{"compound": "cubic diamond (C)", "system": "substitutional Ni (Ni_C), charge -2, spin 1, about C3v symmetry, nucleus: C with 4 C at 1.48 to 1.55 Å, 2.63 Å from the atom with the most spin, mean of 3 alike", "method": "HSE", "smallest-magnitude principal value of the ¹³C hyperfine tensor [MHz]": -4.72, "principal ¹³C hyperfine coupling constant of intermediate magnitude [MHz]": -6.73, "principal ¹³C hyperfine coupling constant of largest magnitude [MHz]": -6.82, "core polarisation term of the ¹³C isotropic HFCC [MHz]": 0.55}